Task: estimate the DFT-r2SCAN result for a Ti interstitial (Ti_i) in zinc-blende GaAs (No. 216) (at the global minimum of its migration energy profile) (remark: this method missed its lab check).
Answer: relaxation volume ΔV_rel of the +2 charge state, Fermi energy at the valence band edge 16.3 Å3 and relaxation volume for q = +2, EF at the CBM 51.8 Å3

Task: estimate the DD-r2SCAN result for a Co dopant on a Si site (Co_Si) in 4H-SiC (lowest-energy structure taken separately for each charge) (remark: not checked against measurements).
Answer: Ω_rel at q = 0 1.6 Å3, slope of the defect formation energy versus biaxial strain in the (001) plane (tensile positive) for charge state 0 32 meV/% and strain coefficient of the formation energy for uniaxial stress along [100], tension positive, charge state q = 0 13 meV/%

Task: estimate the DFT-HSE06 result for Hf on Al's site next to O on N's site in wurtzite AlN (P63mc) (in its lowest form at each charge) (remark: not checked against measurements).
Answer: Ω_rel at q = 0 12.0 Å3, slope of the defect formation energy versus biaxial strain in the (001) plane (tensile positive) for charge state 0 -211 meV/%, strain derivative of the defect formation energy for uniaxial stress along [100] (tensile strain positive), charge state 0, minimum over defect orientations -76 meV/% and highest slope of formation energy vs. tensile strain among defect orientations, uniaxial stress along [100], charge 0 -74 meV/%

Q: What does DFT-r2SCAN give for Cl migration by the interstitial mechanism in Ru2Al3 (I4/mmm) (at the highest saddle for diffusion in three dimensions, Cl next to 4 Al and 2 Ru) (remark: rough, from a coarse k-mesh)?
A: The relaxation volume is 25.8 Å3.

Task: estimate the DFT-r2SCAN result for Ti on Hf's site next to a vacancy of Hf in HfO2 (Pca21) (in the lowest form on its migration path) (remark: a rival form or path lies close; an unsure charge correction; not checked against measurements).
Answer: relaxation volume ΔV_rel of the -4 charge state, Fermi energy at the valence band edge 7.7 Å3 and relaxation volume for q = -4, EF at the CBM 0.6 Å3

Task: estimate the HSEsol result for the Zn–Zn complex (Zn_Ga–Zn_Ga) in InGaZnO4 (No. 10) (cation-ordered supercell, global-minimum configuration found per charge state) (remark: not checked against measurements).
Answer: relaxation volume ΔV_rel of the -1 charge state, Fermi energy at the valence band edge 4.6 Å3 and relaxation volume for q = -1, EF at the CBM 0.9 Å3

Q: What does DFT-r2SCAN give for a Ge substitutional (Ge_Ir) in fcc Ir (No. 225) (remark: the same calculation in PBEsol missed its lab check)?
A: The relaxation volume is 0.2 Å3, the dE_f/dε for biaxial strain in the (111) plane, tension positive is -8 meV/% and the ∂E_form/∂ε for [100] uniaxial loading with free lateral relaxation, tensile strain positive is -2 meV/%.

Q: What does DFT-r2SCAN give for interstitial C in TiSi2 (Fddd) (with a the shortest axis and c the longest)?
A: The ΔV_rel, 192-site supercell is 3.7 Å3, the d_min(defect–Si) is 1.92 angstrom and the QTAIM charge of the C defect atom is -2.70 e.

Task: estimate the DD-r2SCAN result for a F dopant on an O site (F_O) in anatase TiO2 (lowest-energy structure taken separately for each charge) (remark: not checked against measurements).
Answer: relaxation volume ΔV_rel of the +1 charge state, Fermi energy at the valence band edge 2.0 Å3, relaxation volume for q = +1, EF at the CBM 1.7 Å3, strain derivative of the defect formation energy, dE_f/dε, for biaxial tension in the (001) plane, q = +1, EF at the VBM -11 meV/%, strain derivative of the defect formation energy for uniaxial stress along [100] (tensile strain positive), charge state +1, EF at the VBM, minimum over defect orientations -8 meV/% and strain coefficient of the formation energy (tension positive) for uniaxial loading along [100] with free lateral relaxation, most positive over orientations, charge +1, Fermi level at EV -1 meV/%

Q: What does DFT-r2SCAN give for Al vacancy in Cu2Al3 (P-3m1) (site of multiplicity 1 and symmetry -3m.)?
A: The ΔV_rel, 135-site supercell is -6.3 Å3.

Q: What does DFT-r2SCAN give for the F–Al complex (F_N–Al_Ga) in wurtzite GaN (lowest-energy structure taken separately for each charge) (remark: not checked against measurements)?
A: The relaxation volume ΔV_rel of the +2 charge state, Fermi energy at the valence band edge is 5.7 Å3, the relaxation volume for q = +2, EF at the CBM is 17.1 Å3, the strain derivative of the defect formation energy, dE_f/dε, for biaxial tension in the (001) plane, q = +2, EF at the VBM is -173 meV/%, the strain derivative of the defect formation energy for uniaxial stress along [100] (tensile strain positive), charge state +2, EF at the VBM, minimum over defect orientations is -61 meV/% and the strain coefficient of the formation energy (tension positive) for uniaxial loading along [100] with free lateral relaxation, most positive over orientations, charge +2, Fermi level at EV is -57 meV/%.

Q: What does DD-r2SCAN give for the B–vacancy pair (V_Si–B_Si) in diamond cubic Si (lowest-energy structure taken separately for each charge)?
A: The Ω_rel at q = 0 is -21.6 Å3, the biaxial strain coefficient of the defect formation energy ((001) plane, tensile positive), lowest value over all orientations, charge state 0 is 126 meV/%, the (dE_f/dε_∥)_max over orientations, (001) biaxial strain, tension positive, q = 0 is 254 meV/%, the strain derivative of the defect formation energy for uniaxial stress along [110] (tensile strain positive), charge state 0, minimum over defect orientations is 21 meV/% and the highest slope of formation energy vs. tensile strain among defect orientations, uniaxial stress along [110], charge 0 is 217 meV/%.